* ligand redistribution GeH4(g) + TiCl4(g) → GeH3Cl(g) + TiHCl3(g): CCSD(T)//ωB97X-D3(BJ) (remark: not checked against measurements; its basis overbinds saddles with such heavy atoms, so the barrier is probably too low) H(TS) − H(separated reactants) at 298 K on the singlet (S = 0) surface 146.7 kJ mol⁻¹
* ligand redistribution SnH2(CH3)2(g) + BH3(g) → SnH3(CH3)(g) + BH2CH3(g): CCSD(T)//ωB97X-D3(BJ) (remark: not checked against measurements; its basis overbinds saddles with such heavy atoms, so the barrier is probably too low) H(TS) − H(separated reactants) at 298 K on the singlet (S = 0) surface 30.9 kJ mol⁻¹